- regular Si-Si bond with added OH near the interface of nitrided SiO2 on Si(001), distance from interface 1 into the Si: 1.2 Å: DFT (r2SCAN) (remark: one site in one model; a lower structure may be missing; its rebonding leaves an atom further out short of a bond; the defect moves or rebonds away from this site; not checked against measurements) OH binding energy (positive = bound) vs. the free radical, charge state 0 before and after 2.77 eV